Calculated properties

α-cristobalite SiO2(101) with 4.9 single silanols per nm², band of the O-H stretch of weakly hydrogen-bonded OH bonded to Si (the lower in wavenumber of 2 such; 4 modes per cell) at the reacting site after the step O-SiMe3* + BCl3 → O-BCl2* + SiMe3Cl (earlier: SiMe3(NMe2) binds at O-H and loses NMe2 as HNMe2), 1.6 nm² cell by rev-vdW-DF2 (remark: such values missed their lab check in r2SCAN+rVV10; the product may have lower forms) -> intensity-weighted band centre (harmonic) 3607 cm⁻¹
2H-WSe$_{2}$, tantalum incorporated on the tungsten sublattice complexed with nitrogen incorporated on the selenium sublattice ($\mathrm{Ta_{W}}$–$\mathrm{N_{Se}}$), 2H polytype, at the measured lattice, charge 0, Cs symmetry, local vibrational mode: the highest of 4 by PBEsol -> harmonic vibrational frequency 609 cm⁻¹
Si(100)-(2×1) with the dangling bond of each dimer atom saturated by H, band of the bend of CH bonded to two C and Ru (the 4th highest in wavenumber of 5 such; 4 modes per cell) at the reacting site after the step Si-H* + Ru(EtCp)(dmpd) → Si-Ru(EtCp)* + Hdmpd (dmpd = 2,4-dimethylpentadienyl), computational cell 1.2 nm² in area by PBEsol (remark: the product may have lower forms) -> intensity-weighted band centre (harmonic) 842 cm⁻¹
hydroxylated MgO(111), with 13.1 bridging OH per nm², gain peak (mostly the C-H stretch of CH3 bonded to N; the 2nd highest in wavenumber of 3 such) in the infrared difference spectrum (after less before, reacting groups only, field normal to the surface, 20 cm-1 line width) of the step O-H* + Hf(NMe2)4 → O-Hf(NMe2)3* + HNMe2, 0.9 nm² cell by r²SCAN+rVV10 (remark: such values missed their lab check in r2SCAN+rVV10; the product may have lower forms) -> harmonic frequency 2935 cm⁻¹
zircon-type HfSiO$_{4}$, lanthanum incorporated on the hafnium sublattice complexed with boron incorporated on the silicon sublattice ($\mathrm{La_{Hf}}$–$\mathrm{B_{Si}}$), charge -1, Cs symmetry, local vibrational mode: the 2nd highest of 2, mostly of atoms other than the defect's B, in a phonon gap by r2SCAN (remark: its lab check passed, but had no case like this; may lie within the host's longitudinal optical band) -> harmonic vibrational frequency 698 cm⁻¹, harmonic LVM frequency for ¹⁰B instead of ¹¹B at the defect B site 701 cm⁻¹
GaN, beryllium interstitial complexed with boron incorporated on the gallium sublattice ($\mathrm{Be_{i}}$–$\mathrm{B_{Ga}}$), charge 0, C1 but nearly Cs symmetry, local vibrational mode: the 2nd highest of 13 by RPBE at r²SCAN's lattice -> harmonic vibrational frequency 1000 cm⁻¹
β-Si$_{3}$N$_{4}$(0001) surface terminated with 6.0 NH$_{2}$ and 6.0 NH per nm², band of the Ru-C stretch of CH bonded to two C and Ru (mixed with the skeletal bend at CH bonded to two C and Ru; one mode per cell) at the reacting site after the step Ru(chd)(CO)3 → Ru(chd)(CO)2* + CO (chd = 1,3-cyclohexadiene), computational cell 1.5 nm² in area by PBEsol (remark: such values missed their lab check in r2SCAN+rVV10; the product may have lower forms) -> harmonic frequency 447 cm⁻¹
bare iridium (111) substrate, band of the bend of OH bonded to two Ir (2 modes per cell) at the reacting site after the step H2O → OH* + H* (H2O dissociates at a bond to H), computational cell 1.0 nm² in area by r²SCAN+rVV10 (remark: such values missed their lab check in r2SCAN+rVV10; the product may have lower forms) -> intensity-weighted band centre (harmonic) 764 cm⁻¹, harmonic frequency of the deuterated isotopologue (D replacing H) 569 cm⁻¹
Mo(110) covered by half a monolayer of O in 3-fold hollow sites with (2×1) periodicity, band of the up-and-down vibration of H bonded to three Mo (mixed with the in-plane vibration of H bonded to three Mo; 2 modes per cell) at the reacting site after the step H2 → H* + H* (H2 dissociates at a bond to H), computational cell 1.1 nm² in area by PBEsol (remark: such values missed their lab check in r2SCAN+rVV10; the product may have lower forms) -> intensity-weighted band centre (harmonic) 1322 cm⁻¹
a-HfO$_{2}$ terminated by OH at an areal density of 6.7 nm⁻², band of the bend of OH bonded to two Hf (the 5th highest in wavenumber of 7 such; 2 modes per cell) at the reacting site after the step O-HfCl3* + H2O → O-HfCl2(OH)* + HCl (earlier: HfCl4 binds at O-H and loses Cl as HCl), computational cell 1.2 nm² in area by r²SCAN+rVV10 (remark: such values missed their lab check in r2SCAN+rVV10; one small patch, and a learned potential made the glass; the product may have lower forms) -> intensity-weighted band centre (harmonic) 746 cm⁻¹, harmonic frequency of the deuterated isotopologue (D replacing H) 595 cm⁻¹
amorphous InGaZnO4 with 6.9 OH per nm², band of the bend of OH bonded to two Zn (mixed with the bend of OH bonded to Ga; the higher in wavenumber of 2 such; one mode per cell) at the reacting site after the step O-HfCl3* + H2O → O-HfCl2(OH)* + HCl (earlier: HfCl4 binds at O-H and loses Cl as HCl), 1.2 nm² cell by r²SCAN+rVV10 (remark: such values missed their lab check in r2SCAN+rVV10; one small patch, and a learned potential made the glass; other bonds also changed, which the equation doesn't show; the product may have lower forms) -> harmonic frequency 907 cm⁻¹, harmonic frequency of the deuterated isotopologue (D replacing H) 675 cm⁻¹
Ge(100)-(2×1) with the dangling bond of each dimer atom saturated by H, band of the wag of CH2 bonded to C and N (mixed with the umbrella of CH3 bonded to C; one mode per cell) at the reacting site after the step Ge-H* + Hf(NEtMe)4 → Ge-NEtMe* + HfH(NEtMe)3, computational cell 1.3 nm² in area by rev-vdW-DF2 (remark: the product may have lower forms) -> harmonic frequency 1333 cm⁻¹